Simulation summary

Task: estimate the N12-SX result for PbGeO₄ (Pnc2) (on the lattice of SnGeO4).
Answer: calculated lowest direct band-gap energy E_dir 2.718 eV

Task: estimate the TASK result for SrSe₂ (C2/c).
Answer: calculated lowest direct band-gap energy E_dir 1.274 eV

Q: What does r2SCAN+D4 give for CdLiCsO₂ (P3m1)?
A: The calculated lowest direct band-gap energy E_dir is 1.847 eV.

Q: What does r2SCAN give for Sr₃AsSb (Pmmn) (on the lattice of Sr3AsBi)?
A: The calculated lowest direct band-gap energy E_dir is 1.249 eV.

Q: What does r2SCAN give for niobium(V) oxide (Nb₂O₅) (C2/m) (+3% uniaxial strain along [001])?
A: The calculated lowest direct band-gap energy E_dir is 3.210 eV.
In experiments on unstrained Nb2O5 (orthorhombic, Pbam), the band gap is 3.5 eV.

Task: estimate the DD-PBE0 result for GaAuZr (F4̄3m).
Answer: calculated lowest direct band-gap energy E_dir 0.816 eV

Q: What does TASK give for BeSrSbH (P3m1)?
A: The calculated lowest direct band-gap energy E_dir is 2.927 eV.

Task: estimate the sX-LDA result for Sn₂ZrS₆ (R3̄).
Answer: calculated lowest direct band-gap energy E_dir 1.415 eV

Q: What does PBEsol give for ZnBe₃S₂Se₂ (R3m)?
A: The calculated lowest direct band-gap energy E_dir is 2.662 eV.

Task: estimate the mTASK result for RbLiWO4 (I-4).
Answer: calculated lowest direct band-gap energy E_dir 6.860 eV

Task: estimate the HSE06 result for Al₂In₃Sc₃N₈ (P2/m).
Answer: calculated lowest direct band-gap energy E_dir 3.341 eV

Q: What does r2SCAN give for PbSnAg₂Br₆ (Cm) (+2% biaxial strain in the (001) plane, other dimensions held)?
A: The calculated lowest direct band-gap energy E_dir is 3.055 eV.

Task: estimate the SCAN result for Ag₂Ba₂S₂Se (C2/m) (-1.5% biaxial strain in the (001) plane).
Answer: calculated lowest direct band-gap energy E_dir 1.405 eV

Q: What does HSE06 give for MgLa2SnO6 (R-3)?
A: The calculated lowest direct band-gap energy E_dir is 6.163 eV.

Q: What does LDA give for LaBiSc2O6 (R3)?
A: The calculated lowest direct band-gap energy E_dir is 2.865 eV.

Task: estimate the DD-r2SCANH result for Al6P5As (C222) (+1.6% uniaxial strain along [010]).
Answer: calculated lowest direct band-gap energy E_dir 2.357 eV